Computed values

crystal  space group  functional  average Bader volume of Ce [Å3]  average Bader volume of Pt [Å3]  average Bader volume of Ge [Å3]
CePt2Ge2  P4/nmm, tetragonal  r2SCAN  20.3  22.5  15.2